Simulation summary

formula	space group	functional	result
C7H9ClN4O2	P-1	r2SCAN+rVV10	field gradient Vzz (Cl) 35.9 ×10²¹ V/m²; field gradient's asymmetry (Cl) 0.33; quadrupole coupling size (Cl) 71.0 MHz; highest NQR line (Cl) 36.1 MHz
C10H6O4N4	Fmmm	hybrid DFT (HSE06)	calculated band gap 2.95 eV